1. CuAgAl2Se4 (Pc), 2 + 2 superlattice: GGA-PBE average distance from Cu to its 4 nearest neighbors 2.478 angstrom, average distance from Ag to its 4 nearest neighbors 2.633 angstrom